Simulation summary

With r2SCAN meta-GGA, we obtain for the (11-20) facet of KLuO₂ [R-3m] (10.1-Å-thick slab) a calculated electronic band gap of 2.65 eV.

Calculations on the (010) surface of MgHg4STe4 [Imm2] (9.1 Å film) with HSE06 hybrid DFT yield an electron affinity of 3.90 eV.

With DFT-LDA, we obtain for the (001) facet of Ir₆CoGa₅ [Immm] (6.4-Å-thick slab) (remark: doubtful: it includes the strain energy of another functional's geometry) a surface energy σ of 1.89 J m⁻².

Calculations on the (001) facet of LaPtGe₂ [Cmcm] (4.4-Å-thick slab) with HISS yield a near-Fermi-level density of states (DOS, window half-width ≈ 0.2 eV) of 0.587 states/eV per atom.

Calculations on the (110) surface of Sr2CdSb2 [Cmc21] (9.1 Å film) with MS0 yield an electron affinity of 2.17 eV.

Calculations on MgHfZr3N5 [Cm] with MACE-MPA-0 (machine-learned potential) yield a polycrystalline transverse sound velocity of 4.154 km s⁻¹ and a θ_D from elastic constants of 603.6 K.

With r2SCAN meta-GGA, we obtain for Nb2Mo2WAl [Cm] a near-Fermi-level density of states (DOS, window half-width ≈ 0.4 eV) of 0.770 states/eV per atom and an E_mix (ref. Mo₄WAl and Nb₄WAl, both C2/m) of -3.131 meV per atom.

Calculations on the (010) facet of Pd₆ZnIn₅ [C2/m] (6.8-Å-thick slab) with r2SCAN meta-GGA (remark: doubtful: the k-mesh, or the interpolation on it, may be too coarse) yield a work function Φ of 4.42 eV.